Calculated properties

## GeBiTe₂Se in C2, biaxial ε_∥ = -0.5%, (001) plane
LDA results
V/N: 30.0 A^3/atom

## SnHgSTe in C2/m
r²SCAN+SOC results
electronic density of states near the Fermi level (within about 0.2 eV): 0.309 states/eV per atom